First-principles data

crystal, system, theory, remark, result
CH3CHOH on the (110) surface of tungsten, -, RPBE//rev-vdW-DF2, the same calculation in rev-vdW-DF2 missed its lab check, "energy of formation from CH4(g), H2O(g) and H2(g) 2.06 eV"
V_N near the Si2N2O/Si(001) interface, "1.7 Å from interface 2 in a-Si2N2O, coordinated by 3 Si", HSE06, one site in one model; shallow levels aren't counted; a nearby site is lower; a lower state of another sort isn't counted, stable charge state at the Si VBM 1 e; stable charge state at the Si CBM -1 e